Simulation summary

MACE-MPA-0 (machine-learned potential) gives orthorhombic Y2Mn2CoNiGe4 (space group C222, orthorhombic) a polycrystalline shear modulus in the Voigt-Reuss-Hill approximation of 52.54 GPa, an E_VRH of 133.7 GPa, a polycrystalline Poisson's ratio ν (Hill average) of 0.273, a longitudinal acoustic velocity (polycrystalline average) of 4.944 km/s, a polycrystalline shear wave velocity of 2.765 km/s and a Debye temperature (elastic) of 357.7 K.

GGA-PBEsol predicts that monoclinic La3YNi4 (space group Cm, monoclinic) has an average DOS within approximately ±0.4 eV of the Fermi level of 0.809 states/eV per atom, a polycrystalline shear modulus in the Voigt-Reuss-Hill approximation of 18.98 GPa, an E_VRH of 52.05 GPa, a max. Γ phonon freq. (computed cell) of 155.8 1/cm, a mixing enthalpy with respect to Cmcm LaNi and Cmcm YNi of 5.010 meV per atom and a polycrystalline Poisson's ratio ν (Hill average) of 0.372.